Calculated properties

- InAlAg2S2Te2 (#5): PET-MAD-S 1.6 (machine-learned potential) frequency of the lowest Γ-point optical mode (negative values denote imaginary frequencies) 10.34 cm^-1
- COSe (#160), (10-10) in-plane biaxial strain of +4.5%, no out-of-plane cell relaxation: rVV10 frequency of the lowest Γ-point optical mode (negative values denote imaginary frequencies) 77.24 cm^-1
- FeCrSrP2 (#119): PBEsol frequency of the lowest Γ-point optical mode (negative values denote imaginary frequencies) 124.7 cm^-1
- C4HClN2S2 (P21/c): HSE06+D3(BJ) frequency of the lowest Γ-point optical mode (negative values denote imaginary frequencies) 24.45 cm^-1
- BiPtBaO6 (#149): SevenNet-0 (machine-learned potential) frequency of the lowest Γ-point optical mode (negative values denote imaginary frequencies) 83.23 cm^-1
- NiRuWSi3 (#160): PET-OMat-S (machine-learned potential) frequency of the lowest Γ-point optical mode (negative values denote imaginary frequencies) 96.50 cm^-1
- SnInBa2P (#11): SevenNet-0 (machine-learned potential) frequency of the lowest Γ-point optical mode (negative values denote imaginary frequencies) 36.51 cm^-1
- Zr2GeAs3 (P-4m2): PBEsol frequency of the lowest Γ-point optical mode (negative values denote imaginary frequencies) 73.24 cm^-1
- Ag5Si (#189): MACE-MPA-0 (machine-learned potential) frequency of the lowest Γ-point optical mode (negative values denote imaginary frequencies) 64.25 cm^-1
- MnNiAl2 (P4/mmm): MACE-MPA-0 (machine-learned potential) frequency of the lowest Γ-point optical mode (negative values denote imaginary frequencies) 149.0 cm^-1
- TaNbInB (P-3m1): r2SCAN frequency of the lowest Γ-point optical mode (negative values denote imaginary frequencies) 63.28 cm^-1
- PtAgCu2 (Pmm2): SevenNet-0 (machine-learned potential) frequency of the lowest Γ-point optical mode (negative values denote imaginary frequencies) 49.72 cm^-1
- Ni6VGe6 (#191): PBEsol frequency of the lowest Γ-point optical mode (negative values denote imaginary frequencies) -62.28 cm^-1
- Al3CuNi2Y3 (#189): SevenNet-0 (machine-learned potential) frequency of the lowest Γ-point optical mode (negative values denote imaginary frequencies) 87.94 cm^-1
- Cd6SSeTe4 (#156): MACE-MPA-0 (machine-learned potential) frequency of the lowest Γ-point optical mode (negative values denote imaginary frequencies) 17.97 cm^-1
- Zn2CdMgO4 (#6), ε_biax = +2% in the (010) plane: PBEsol frequency of the lowest Γ-point optical mode (negative values denote imaginary frequencies) 65.83 cm^-1
- AlTiS3 (#62): SevenNet-0 (machine-learned potential) frequency of the lowest Γ-point optical mode (negative values denote imaginary frequencies) -62.80 cm^-1
- InYCO (#166): SevenNet-0 (machine-learned potential) frequency of the lowest Γ-point optical mode (negative values denote imaginary frequencies) 45.57 cm^-1
- ScBiO4 (Cmmm): MACE-MPA-0 (machine-learned potential) frequency of the lowest Γ-point optical mode (negative values denote imaginary frequencies) 117.6 cm^-1
- Al2MnGeO6 (#146): rigid-ion Morse (force field) frequency of the lowest Γ-point optical mode (negative values denote imaginary frequencies) 184.2 cm^-1
- PtAuPb2 (P-3m1): PET-OMat-S (machine-learned potential) frequency of the lowest Γ-point optical mode (negative values denote imaginary frequencies) 56.65 cm^-1
- MgPbS2 (#59): MACE-MPA-0 (machine-learned potential) frequency of the lowest Γ-point optical mode (negative values denote imaginary frequencies) -96.53 cm^-1
- Pd5SrGe2 (#71): PET-OMat-S (machine-learned potential) frequency of the lowest Γ-point optical mode (negative values denote imaginary frequencies) 65.74 cm^-1
- ZrTa2Sr3O9 (#164): MACE-MPA-0 (machine-learned potential) frequency of the lowest Γ-point optical mode (negative values denote imaginary frequencies) -57.78 cm^-1
- Fe3Ni5 (R-3m): PET-OMat-S (machine-learned potential) frequency of the lowest Γ-point optical mode (negative values denote imaginary frequencies) 57.14 cm^-1
- HgAgRbSe2 (#119): PBEsol frequency of the lowest Γ-point optical mode (negative values denote imaginary frequencies) 36.70 cm^-1
- Sn2BiNi4Sb (#139): PET-OMat-S (machine-learned potential) frequency of the lowest Γ-point optical mode (negative values denote imaginary frequencies) -87.85 cm^-1
- rock-salt InN, ε_biax = -1.6% in the (001) plane: PBEsol frequency of the lowest Γ-point optical mode (negative values denote imaginary frequencies) 207.7 cm^-1
- YSrF5 (#123): PBEsol frequency of the lowest Γ-point optical mode (negative values denote imaginary frequencies) 80.38 cm^-1, average high-frequency dielectric constant 2.627, long-wavelength refractive index n_∞ averaged over polarisation directions 1.621, linear birefringence (e-ray index minus o-ray index) -0.018
- Pd8W (#139): MACE-MPA-0 (machine-learned potential) frequency of the lowest Γ-point optical mode (negative values denote imaginary frequencies) 83.14 cm^-1
- ordered ScAs0.5Sb0.5 (#194): MACE-MPA-0 (machine-learned potential) frequency of the lowest Γ-point optical mode (negative values denote imaginary frequencies) 75.10 cm^-1
- Cu2NiFe (#99): PBEsol frequency of the lowest Γ-point optical mode (negative values denote imaginary frequencies) 141.0 cm^-1